r2SCAN on HSE06 geometries predicts that Cd on Hf's site in monoclinic HfO2 [P21/c] (charge -1, spin 1/2, about C1 symmetry, nucleus: Hf with 7 O at 2.04 to 2.25 Å, 2.13 Å from the atom with the most spin) (remark: this charge is never the stable one) has an atomic spin population (Voronoi partitioning) of -0.009 electrons. PBEsol on HSE06 geometries gives a complex of a vanadium substitutional on Si and a Be substitutional on Si in 4H-SiC (4H polytype, charge 0, spin 1/2, on the hexagonal site of Si and the quasi-cubic site of Si, about C1 symmetry, nucleus: Si with 4 C at 1.86 to 1.90 Å, 1.86 Å from the atom with the most spin, the 3rd highest in isotropic coupling's size of 3 such) an atomic spin population (Voronoi partitioning) of 0.006 electrons.